{"formula": "monoclinic CoMnF6", "sg": "#13", "xc": "r2SCAN+U", "spin polarisation of a current along its best direction [%]": 0.00, "largest altermagnetic splitting [eV]": 0.00, "mean altermagnetic splitting [eV]": 0.000, "lead of the best altermagnetic order over the best other [meV per magnetic atom]": -7.0}